First-principles data

Compound  Space group  experiment  Functional  Result
BiSb₂As  Cm, no. 8  -  r2SCAN+rVV10  mass density 7.24 g/cm3; E_coh 2.78 eV/atom; density of states at the Fermi energy 0.076 per eV per atom
CuAgF₅  C2/c, no. 15  -  r2SCAN  mass density 4.82 g/cm3; decomposition energy ΔE_d (compound minus competing phases) -9 meV per atom; E_coh 3.12 eV/atom
Ni₄CuO₅  C2/m, no. 12  -  r2SCAN+U+rVV10  mass density 6.89 g/cm3; decomposition energy ΔE_d (compound minus competing phases) 36 meV per atom
WSc₂B₆  P6₃/mmc, no. 194  -  r2SCAN  mass density 6.74 g/cm3; decomposition energy ΔE_d (compound minus competing phases) 9 meV per atom; E_coh 6.74 eV/atom; density of states at the Fermi energy 0.11 per eV per atom
Te₃Se  P3₁21, no. 152  -  r2SCAN+rVV10  mass density 5.87 g/cm3; decomposition energy ΔE_d (compound minus competing phases) 24 meV per atom; E_coh 2.54 eV/atom
Ra₂N  R3̄m, no. 166  -  optB86b-vdW  mass density 6.96 g/cm3; decomposition energy ΔE_d (compound minus competing phases) -41 meV per atom; density of states at the Fermi energy 0.72 per eV per atom
Sc3CoGa2Al9  P4/mmm  -  r2SCAN  mass density 3.88 g/cm3; decomposition energy ΔE_d (compound minus competing phases) -1 meV per atom; E_coh 4.15 eV/atom; density of states at the Fermi energy 0.30 per eV per atom
In₂CaGeN₄  I4̄2m, no. 121  -  r2SCAN  mass density 5.71 g/cm3; decomposition energy ΔE_d (compound minus competing phases) 38 meV per atom; E_coh 4.15 eV/atom
Ga₂Au  Fm3̄m, no. 225  -  r2SCAN  mass density 9.85 g/cm3; decomposition energy ΔE_d (compound minus competing phases) -79 meV per atom; E_coh 3.26 eV/atom; density of states at the Fermi energy 0.28 per eV per atom
Cu₃LaSr₂O₆  Cmcm, no. 63  -  r2SCAN  mass density 5.76 g/cm3; decomposition energy ΔE_d (compound minus competing phases) 85 meV per atom; E_coh 5.07 eV/atom; density of states at the Fermi energy 0.09 per eV per atom
Ta₇O₁₉B  Pm, no. 6  -  r2SCAN  mass density 7.19 g/cm3; decomposition energy ΔE_d (compound minus competing phases) 52 meV per atom; E_coh 7.29 eV/atom
Al₂CaC₂  P3̄m1, no. 164  -  r2SCAN  mass density 3.03 g/cm3; decomposition energy ΔE_d (compound minus competing phases) -90 meV per atom; E_coh 5.26 eV/atom
Nb₁₃ZrN  P4/mmm, no. 123  -  r2SCAN  mass density 8.35 g/cm3; decomposition energy ΔE_d (compound minus competing phases) 15 meV per atom; E_coh 6.52 eV/atom; density of states at the Fermi energy 1.21 per eV per atom
CaCo2Si2  I4/mmm  -  r2SCAN  mass density 4.81 g/cm3; decomposition energy ΔE_d (compound minus competing phases) -48 meV per atom; E_coh 4.72 eV/atom; density of states at the Fermi energy 0.32 per eV per atom
BeO  P42/mnm  density = 2.69 g/cm³ (beta, tetragonal); BeO (P63mc): cohesive energy = 1172 kJ/mol (heats of formation)  r2SCAN  mass density 2.91 g/cm3; decomposition energy ΔE_d (compound minus competing phases) 15 meV per atom; E_coh 6.26 eV/atom
Cu₃Si  P6₃/mmc, no. 194  -  r2SCAN  mass density 7.80 g/cm3; decomposition energy ΔE_d (compound minus competing phases) 24 meV per atom; E_coh 4.14 eV/atom; density of states at the Fermi energy 0.25 per eV per atom